First-principles data

Q: What does ωB97M-V//ωB97X-D3(BJ) give for gaseous Ge(hmds)2 (name: bis(bis(trimethylsilyl)amido)germanium)?
A: The N 2p character of the orbital vacated on vertical ionization is 45 %, the Ge 4p character of the orbital vacated on vertical ionization is 19 %, the Ge 4s character of the orbital vacated on vertical ionization is 18 %, the C 2p character of the orbital vacated on vertical ionization is 8 % and the r.m.s. radius of the orbital that loses an electron on vertical ionisation is 2.3 Å.

Q: What does r2SCAN ΔSCF on r2SCAN+rVV10 geometries give for a Cl atom (bonded to In, and to Ir of the surface; one of 2 alike) of intact adsorbed InCl3 on bare Ir(111) (coverage 0.98 per nm²) (remark: its lab check passed, but had no case like this; at best metastable, as a reacted form is lower)?
A: The BE(Cl 2p3/2) relative to the Fermi edge with single-line experimental calibration is 197.80 eV.

Q: What does optB86b-vdW give for AbC CaB-stacked ZrSSe on SnSe2, with ZrSSe ordered S-Zr-Se from the bottom (atomic planes listed from the bottom, A/B/C for anions, layers strained to share one in-plane unit cell) (remark: not checked against measurements)?
A: The potential step ΔV (upper minus lower vacuum) is -186.5 mV.

Q: What does PBEsol + harmonic transition-state theory on rescaled r2SCAN geometries and vibrations give for interstitial oxygen diffusion in cubic RuTi (Pm-3m, cubic) (remark: not checked against measurements)?
A: The log₁₀[D(100 °C)/(m² s⁻¹)] is -30.4, the log₁₀[D(400 °C)/(m² s⁻¹)] is -19.7, the log₁₀[D(800 °C)/(m² s⁻¹)] is -14.7, the diffusion activation energy Q (from the slope of the Arrhenius plot at 400 °C) is 1.79 eV and the log10 D_0 (D_0 in m²/s, T = 400 °C) is -6.3.

Q: What does HSE06 give for Ni on La's site in hexagonal La2O3 (P-3m1) (charge 0, spin 3/2, about C3v symmetry, nucleus: La with 7 O at 2.34 to 2.74 Å, 3.34 Å from the atom with the most spin, mean of 3 alike) (remark: hardly checked against measurements for such a metal; the isotropic part lacks core polarization)?
A: The ¹³⁹La Fermi contact hyperfine coupling is -1.63 MHz and the b(¹³⁹La) (A∥ = a_iso + 2b) is 0.32 MHz.

Q: What does RPBE on r2SCAN geometries give for indium substituting for nickel in cubic NiSi2 (Fm-3m, cubic) (remark: not checked against measurements)?
A: The defect formation energy of dissolved In, chemical potentials fixed by bulk In and bulk Ni is 4.88 eV.

Task: estimate the PBEsol result for cubic Ni3Al (Pm-3m, cubic) (L12, pulled along [111], free to relax laterally and in shear) (remark: past the first instability in PBEsol).
Answer: volumetric strain at a tensile strain of 27.5% 20.3 % and volumetric strain at a tensile strain of 30% 22.3 %

Q: What does DD-PBE0 on r2SCAN geometries give for Zr dissolved interstitially in a-SiCN:H with 39% H (E_F = E_g/2 above the VBM) (remark: not checked against measurements; the glass is a bond-switching model; no lower charge was tried)?
A: The ground-state charge state is 0.00 e.